Calculations on molybdenum replacing aluminum in α-alumina (charge +2, spin 1/2, about C1 symmetry, nucleus: Al with 6 O at 1.83 to 2.00 Å, 3.58 Å from the atom with the most spin) with HSE06 yield an aluminum-27 nuclear quadrupole coupling eQV_zz/h of 3.22 MHz, an EFG asymmetry parameter η of 0.28, a local spin population from Voronoi analysis of 0.005 electrons, a s-orbital spin population in the atom's PAW sphere of 0.001 electrons, an integrated p spin density inside the atomic PAW sphere of 0.002 electrons and a d-orbital spin population in the atom's PAW sphere of 0.001 electrons.

Calculations on gold replacing aluminum in wurtzite aluminum nitride [P6_3mc, no. 186] (charge +2, spin 1, about C3v symmetry, nucleus: Al with 4 N at 1.87 to 1.96 Å, 3.11 Å from the atom with the most spin, mean of 3 alike) with DD-PBE0 on HSE06 geometries yield an aluminum-27 nuclear quadrupole coupling eQV_zz/h of 6.32 MHz and a local spin population from Voronoi analysis of 0.002 electrons.